* amorphous form of InGaZnO4, Ga atom (bonded to 4 O and 1 H; to 4 O without the defect; 1.68 Å from the defect) at interstitial H (charge -1; as H on metal; nearest metals Zn at 1.6 Å, Ga at 1.7 Å, Zn at 3.0 Å, Zn at 3.2 Å and Ga at 3.3 Å): DFT (r2SCAN) (remark: such values missed their lab check; a learned potential made the glass; usually not the lowest form at this charge) quadrupole coupling C_Q of ⁷¹Ga 14.3 MHz, field-gradient asymmetry η 0.55